First-principles data

binary-encounter-Bethe (BEB) theory on G0W0 levels//ωB97X-D3(BJ) gives gaseous GeF(hmds) (name: (bis(trimethylsilyl)amido)fluorogermanium) (remark: not checked against measurements) a σ_ion (total, electron impact, 70 eV) of 32.3 Å², a σ_ion (total, electron impact, 100 eV) of 31.2 Å², a σ_ion (total, electron impact, 200 eV) of 24.4 Å², a σ_ion (total, electron impact, 500 eV) of 14.2 Å² and a σ_ion (total, electron impact, 1000 eV) of 8.55 Å². binary-encounter-Bethe (BEB) theory on G0W0 levels//ωB97X-D3(BJ) gives gaseous Hf(tBu)Cl3 (name: (tert-butyl)trichlorohafnium) (remark: not checked against measurements) a σ_ion (total, electron impact, 70 eV) of 26.0 Å², a σ_ion (total, electron impact, 100 eV) of 25.0 Å², a σ_ion (total, electron impact, 200 eV) of 19.4 Å², a σ_ion (total, electron impact, 500 eV) of 11.2 Å² and a σ_ion (total, electron impact, 1000 eV) of 6.74 Å².